Computed values

Calculations on orthorhombic Sr3Al2Sn3 [No. 63] with r2SCAN yield a theoretical SOC-corrected band gap of 0.00 eV.
Calculations on tetragonal LaPd7P2 [No. 139] with r2SCAN yield a nearest-neighbour bond length d(Pd–P) of 2.42 Å and a nearest-neighbour bond length d(La–Pd) of 2.88 Å.
Calculations on the 119Sn Mössbauer spectrum of Nb3Mo3AlSn [R3] with r2SCAN yield a δ(Sn) relative to CaSnO3 or SnO2 of 1.39 mm/s, a Mössbauer quadrupole splitting of tin of -0.06 mm/s, a principal component of the electric field gradient at the tin site of 0.68 ×10²¹ V/m² and a tin electric field gradient (EFG) asymmetry parameter of 0.00.
Calculations on CuSbBO5 [C2/c] with r²SCAN+U yield a number of 2p electrons per boron atom in filled states of 1.0, an occupied B 2p band centre relative to the VBM of -5.13 eV, a number of 2p electrons per oxygen atom in filled states of 5.0 and an occupied O 2p band centre relative to the VBM of -2.89 eV.